First-principles data

At the RPBE level, bcc Mo Σ5 (310)[001] symmetrical tilt grain boundary with Mn impurity (one solute atom per 0.78 nm²) (remark: the same calculation in r2SCAN missed its lab check) shows a minimum segregation energy over all sites, relative to a substitutional site in bulk Mo (negative if bound) of -0.26 eV.